Computed values

* [Pt(OH)(H$_2$O)$_3$]⁺(aq), square-planar configuration, multiplicity 1: B3LYP-D4/C-PCM with no outer waters bond length r(O-H) at the H bearing the most positive charge 0.976 angstrom, zero-point energy 236.4 kJ/mol, Pt coordination number 4
* CH3F adsorbed on bare Ir(111), coverage 0.98 per nm², intact: r2SCAN+rVV10 deformation energy of the substrate 0.00 eV, energy cost of distorting the adsorbate from its free geometry to its adsorbed geometry 0.00 eV, interaction energy of the strained adsorbate and surface in the distortion/interaction analysis -0.34 eV, nonlocal vdW term of the adsorption energy -0.20 eV, ΔZPE_ads 0.02 eV, maximum harmonic frequency of the adsorbate 3135 cm⁻¹
* gaseous Co(OAc)2, name: bis(acetato)cobalt: ωB97M-V//ωB97X-D3(BJ) (remark: not checked against measurements; an electronic state is unsure) IP_vert 9.73 eV
* gaseous CoCl2(PMe3), name: dichloro(trimethylphosphine)cobalt: ωB97M-V//ωB97X-D3(BJ) Co 3d character of the excess-electron orbital in the relaxed anion 89 %, Cl 3p character of the excess-electron orbital in the relaxed anion 4 %, RMS radius of the excess-electron orbital in the relaxed anion 1.1 angstrom
* TiCl$_4$ adsorbate on the clean (0001) surface of ruthenium, intact molecule, surface coverage 0.99 nm^-2: rev-vdW-DF2 shortest bond from adsorbate Ti to surface Ru 2.20 angstrom
* clean Pt(111), reaction HfCp2Cl2 → Hf(C5H5)Cl2* + C5H5* (HfCp2Cl2 = dichlorobis(cyclopentadienyl)hafnium), slab cell with a surface area of 1.07 nm²: RPBE//r2SCAN+rVV10 (remark: not checked against measurements; its electronic state is in doubt) reaction energy with the products still adsorbed, referenced to the separated reactants -0.37 eV
* the third intermediate in the aqueous cleavage of the Sn-O bond of Sn(OH)3-OGa(OH)2(H2O) (a cluster model of an oxide of In, Ga, Zn or Sn, such as IGZO or ITO) by H3PO4, 3 further explicit waters, etchant at 1 mol/L, a path on which the metal first binds the new group; at this point: with the bond whole and a new group other than water on the metal: B3LYP-D4/C-PCM Sn–O(leaving group) distance 2.178 angstrom
* isolated neutral V–Y atom pair, lowest electronic state found, head-on collision, vs. center-of-mass energy: scalar-relativistic ωB97M-V (remark: not checked against measurements) turning-point distance for a collision energy of 1 eV 1.856 angstrom, turning-point distance for a collision energy of 3 eV 1.704 angstrom, turning-point distance for a collision energy of 10 eV 1.501 angstrom, turning-point distance for a collision energy of 30 eV 1.288 angstrom, turning-point distance for a collision energy of 100 eV 1.034 angstrom, turning-point distance for a collision energy of 300 eV 0.806 angstrom
* hydrogenated amorphous silicon, with 10% H (modelled as H12Si108), one NH3 molecule, at one cell's lowest site, centred 2.58 Å from the nearest atom of the undisturbed glass, closest contact H to H 1.88 Å: r2SCAN on r2SCAN+rVV10 geometries (remark: not checked against measurements; a learned potential made the glass; bonds of the glass change) solution energy (relative to the free gas, negative if bound) -0.89 eV
* CH3F adsorbed on Rh(111): r2SCAN+rVV10//rev-vdW-DF2 (remark: the same calculation in rev-vdW-DF2 missed its lab check on binding energies; the slab's lower magnetic state isn't used) harmonic ΔG$_{ads}$ at 200 °C, 10 Pa 0.63 eV, harmonic ΔG$_{ads}$ at 300 °C, 10 Pa 0.83 eV, harmonic ΔG$_{ads}$ at 400 °C, 10 Pa 1.02 eV
* H-covered AlN(0001) surface, reaction GeH4(g) + H* → GeH3* + H2(g) (exchange with a surface group; the molecule's H atom bonds to the surface group's H atom, and the rest of the molecule stays on the surface) at a surface Al atom, H on 3 of every 4 surface atoms, 1.00 nm² slab cell: transition-state theory on HSE06-D3(BJ)//r2SCAN+rVV10 (remark: not checked against measurements) log10 of the reaction rate per free site in s⁻¹ from the gas at 1 Torr and 1100 °C 3.5, log10 of the reaction rate per free site in s⁻¹ from the gas at 1 Torr and 1350 °C 3.5, log10 of the reaction rate per free site in s⁻¹ from the gas at 1 Torr and 1600 °C 3.6, log10 of the rate coefficient in s⁻¹ for crossing the barrier out of the adsorbed state at 1100 °C 8.7, log10 of the rate coefficient in s⁻¹ for crossing the barrier out of the adsorbed state at 1350 °C 9.2, log10 of the rate coefficient in s⁻¹ for crossing the barrier out of the adsorbed state at 1600 °C 9.6
* h-boron nitride, ($\mathrm{O_{N}}$–$\mathrm{Vac_{B}}$) defect complex, at the experimental lattice parameters, charge state -2: r²SCAN B Bader charge (mean of 2 atoms, 1.9 Å from defect centre) 2.27 e, N Bader charge (mean of 2 atoms, 2.3 Å from defect centre) -2.18 e, q$_{Bader}$(N) for one atom 2.5 Å from the defect center -2.21 e, q$_{Bader}$(N) for one atom 2.6 Å from the defect center -2.21 e, q$_{Bader}$(B) for one atom 2.6 Å from the defect center 2.22 e, q$_{Bader}$(B) for one atom 2.7 Å from the defect center 2.22 e
* amorphous Al$_2$O$_3$ bearing 7.2 OH groups per square nanometer, Si atom (bonded to 2 H, and to O of the surface) of intact adsorbed SiH2, adsorbate coverage of 0.90 per nm²: r2SCAN ΔSCF on r2SCAN+rVV10 geometries (remark: its lab check passed, but had no case like this; one small patch, and a learned potential made the glass; the surface is metastable, as it has a lower form; at best metastable, as a reacted form is lower; a bond of the surface opens) Si 2p3/2 core-level binding energy (CLBE, from the surface's pre-adsorption vacuum level, aligned to one measured peak) 105.11 eV
* a (111) superlattice of perovskite SrTiO3 and CaZrO3, 3 and 1 cation planes in turn, stress-free, space group R3, pseudocubic axes a ≤ b ≤ c: DFT-LDA (remark: not checked against measurements) a 3.896 angstrom, unit-cell edge length b 3.896 angstrom, length of lattice vector c 3.896 angstrom, V/Z 59.12 Å³, avg. ∠M–X–M (X = anion linking MX₆ octahedra) 161.6 °, maximum deviation of the cell angles from 90° 0.2 °
* low-density non-crystalline InGaZnO$_4$ (mass density 5.24 g/cm³), O atom (of a hydroxyl; neighbours Zn at 1.97 Å (which has 4 O), Zn at 2.17 Å (4 O), In at 2.20 Å (5 O); H at 0.970 Å; 0.97 Å from the defect) at interstitial H (charge +1; as a hydroxyl; nearest metals Zn at 2.4 Å, In at 2.6 Å, Zn at 2.6 Å, Zn at 2.8 Å and In at 2.9 Å): r²SCAN (remark: such values missed their lab check; a learned potential made the glass) oxygen-17 quadrupolar coupling C_Q -6.39 MHz, asymmetry parameter η of the electric field gradient tensor 0.47
* gas-phase reaction Hf(N(CH3)2)4 → Hf(N(CH3)2)3 + N(CH3)2: ωB97M-V//PBE0-D3(BJ) (remark: not checked against measurements) heat of reaction, ΔH, at 298 K 394.3 kJ/mol
* the gas-phase reaction HfI4 → HfI3 + I: r2SCAN-D4//PBE0-D3(BJ) (remark: not checked against measurements) bond-breaking enthalpy at 298 K 349.9 kJ/mol
* Ba$_4$Bi$_3$ in No. 220, r2SCAN lattice parameters and atomic positions: HSE (remark: without dispersion, so weakly bound layers or chains may lie too far apart) average Fermi velocity 2.44 ×10⁵ m/s
* isolated neutral Ba–Bi atom pair, lowest electronic state found, head-on collision, vs. center-of-mass energy: scalar-relativistic r2SCAN (remark: not checked against measurements) turning-point distance for a collision energy of 300 eV 1.070 angstrom, turning-point distance for a collision energy of 1000 eV 0.798 angstrom, turning-point distance for a collision energy of 3000 eV 0.584 angstrom
* w-GaN:(Zn,O) with Zn substituting 4.17% of cations and O substituting 4.17% of anions, single-domain, fully relaxed Ga$_{46}$Zn$_2$N$_{46}$O$_2$ supercell, one special quasi-random structure: GGA-PBEsol (remark: not checked against measurements) elastic constant C$_{11}$ 334 GPa, elastic constant C$_{12}$ 127 GPa, elastic constant C$_{13}$ 94 GPa, elastic constant C$_{33}$ 371 GPa, elastic constant C$_{44}$ 88 GPa
* OH⁻-induced Si–Si cleavage of Si(OH)$_2$F-SiH$_3$ in water (cluster model for Si), 3 additional explicit H₂O, etchant at 1 mol L⁻¹, associative reaction path: ωB97M-V/SMD//B3LYP-D4 (remark: this method missed its lab check) gas-phase electronic energy component of the Gibbs free energy of activation at 25 °C 45.7 kJ/mol, ΔΔG‡_solv (continuum model, 25 °C) 3.7 kJ/mol, ΔZPE‡ at 25 °C -5.2 kJ/mol, thermal enthalpy correction to ΔG‡ (excluding ZPE) at 25 °C -3.0 kJ/mol, activation entropy term −TΔS‡ at 25 °C 5.7 kJ/mol
* silicon-I, $\mathrm{Ir_{i}}$ center, charge 0, spin 1/2, about Cs symmetry, nucleus: Ir with 6 Si at 2.33 to 2.44 Å, part of the defect, 2.33 Å from the atom with the most spin: DD-PBE0 on HSE06 geometries (remark: transition-metal guests' couplings missed their lab check; the orbital term is left out, and may be large; the isotropic part lacks core polarization) axial ¹⁹³Ir hyperfine coupling b (A∥ = a + 2b) -4.16 MHz
* the aqueous cleavage of the Ge-Ge bond of Ge(GeH3)2(OH)-GeH3 (a cluster model of germanium) by F⁻, 3 further explicit waters, etchant at 1 mol/L, direct path with no adduct: ωB97M-V/SMD//B3LYP-D4 (remark: this method missed its lab check; the change with temperature is unreliable; ωB97M-V's barriers for Ge and SiGe are far above those from measured etch rates) ΔG‡(80 °C, largest rise from reactants or any earlier minimum) 140.3 kJ/mol, log₁₀(k$_{TST}$/s⁻¹) per bond (80 °C, [etchant] = 1 M) -7.9
* Zr(NEtMe)4 adsorbed on fluorinated β-Ga2O3(010), with 2.9 terminal F and 8.7 bridging F per nm², coverage 0.49 per nm², intact: r2SCAN+rVV10 (remark: the surface is metastable, as it has a lower form; a bond of the surface opens) net Bader charge of the adsorbate 0.54 e, vacuum level shift upon adsorption -1.54 eV
* aqueous Si-O scission with H$_2$O$_2$ as the etching species (no O-O cleavage, Si(OH)$_3$-OSi(OH)$_3$ cluster for SiO$_2$), 3 additional explicit waters, etchant concentration 1 mol/L, associative mechanism, alternative to the lowest-energy path located: r2SCAN-D4/SMD//B3LYP-D4 (remark: this method missed its lab check) ΔG‡(25 °C, largest rise from reactants or any earlier minimum) 69.8 kJ/mol
* free-standing brookite TiO$_2$ nanosheet with (100) faces and 6 cation layers, orientation given for a 9.2 × 5.4 × 5.1 Å bulk cell, excess oxygen bound as peroxide, 1 O per 28 Å² cell on each surface: r2SCAN+rVV10 (remark: not checked against measurements; these methods wrongly put other TiO2 phases below rutile) ΔE vs. bulk rutile (P42/mnm) + free O$_2$ at 0 K 447.4 meV per cation, bulk energy of the corresponding polymorph with respect to rutile (P42/mnm) -15.8 meV per cation
* surface reaction SiHI$_2$* → SiHI* + I* on the Si-terminated IrSi(011) surface (axes b < a < c): harmonic transition-state theory on rev-vdW-DF2 (remark: this method missed its lab check on barriers) log10 k$_f$(200 °C) in s⁻¹ 12.0, log10 k$_f$(300 °C) in s⁻¹ 12.1, log10 k$_f$(400 °C) in s⁻¹ 12.2, log10(k$_{rev}$/s⁻¹) at 300 °C, per site at unit coverages 8.3
* a 3-atom Sn cluster on Co(0001), unreacted with the surface: r2SCAN+rVV10 (remark: this method missed its lab check) energy of the heaped or upright form less the flat-lying form 1.73 eV
* In-Zn-O in the amorphous phase (In:Zn at. ratio 1:5), Zn atom (bonded to 4 O; 2.52 Å from the defect) at interstitial H (charge +1; as a hydroxyl; nearest metals Zn at 2.4 Å, Zn at 2.4 Å, Zn at 2.4 Å, Zn at 2.5 Å and Zn at 2.5 Å): r²SCAN (remark: such values missed their lab check; a learned potential made the glass) ⁶⁷Zn C_Q -21.9 MHz, asymmetry parameter η of the electric field gradient tensor 0.33
* diamond-cubic Ge in Fd-3m, Au on Ge's site, charge -1, no free-carrier scattering, 1e20 defects/cm³: HSE06 (partly with r2SCAN force constants) + T-matrix and Boltzmann transport (remark: the same calculation in r2SCAN missed its lab check on dopants that give free carriers; rough, as its electronic state depends on the k-points; the force constants are rough) average inverse phonon lifetime due to defects at 0.5 THz 0.51 ns⁻¹, average inverse phonon lifetime due to defects at 1 THz 23 ns⁻¹, average inverse phonon lifetime due to defects at 1.5 THz 270 ns⁻¹, average inverse phonon lifetime due to defects at 2 THz 130 ns⁻¹, average inverse phonon lifetime due to defects at 3 THz 82 ns⁻¹, average inverse phonon lifetime due to defects at 4 THz 32 ns⁻¹
* tungsten disilicide (WSi$_2$) in No. 139, free-standing (001) nanofilm (thickness 0.78 nm), [110] transport at 300 K, 6 atomic layers, two Si-terminated surfaces with an as-cut outer Si–W interlayer distance of 1.29 Å: PBEsol + non-self-consistent spin-orbit coupling on rescaled r2SCAN geometries (remark: not checked against measurements) ballistic conductance per unit width at E − E$_F$ = -0.2 eV 5.87 G₀/nm, ballistic conductance per unit width at E − E$_F$ = -0.1 eV 4.76 G₀/nm, ballistic conductance per unit width at E − E$_F$ = +0.1 eV 6.39 G₀/nm, ballistic conductance per unit width at E − E$_F$ = +0.2 eV 6.45 G₀/nm
* clean TiC(100), reaction HfCl4 → HfCl3* + Cl*, slab cell with a surface area of 1.21 nm²: RPBE//r2SCAN+rVV10 (remark: not checked against measurements) reaction energy with the products still adsorbed, referenced to the separated reactants 0.46 eV